Computed values

rev-vdW-DF2 predicts that rhombohedral CsNaO [R-3m] has a theoretical band gap of 1.29 eV. r2SCANh predicts that rhombohedral BiAlO3 has an average volume per atom of 11.1 Å^3/atom. r2SCAN+rVV10 predicts that HgCdS2 [R3m] has a net magnetic moment μ of 0.00 Bohr magnetons per atom. PBEsol+U+V gives tetragonal Ba3Nb4O12 [P4/mmm] (element: Nb) a mean Hubbard parameter U from linear-response calculations of 5.20 eV and a mean linear-response V (metal–ligand) of 1.73 eV.